Q: What does Stillinger-Weber (force field) give for ordered HgS0.5Se0.5 (R3m) (R3m-type order, 12% pairs of dissimilar atoms)?
A: The energy relative to the R3m ordering with 25% unlike pairs is 0.000 meV/atom.

Task: estimate the DFT (PBEsol) result for Ta2W6NbCo (Amm2).
Answer: magnetic moment 0.18 μB/atom

Task: estimate the optB88-vdW result for Nb3Cr (P4/mmm) (remark: doubtful: it includes the strain energy of another functional's geometry).
Answer: formation energy 0.06 eV per atom

Q: What does DFT (r2SCAN) give for Ti3Ru2In3 (P-62m)?
A: The atomic volume is 17.6 Å³/atom.